DFT results

1. Mn3Ir2Pt10Ga (Pmm2), far pair: r2SCAN minimum Ir–Ir separation 6.159 angstrom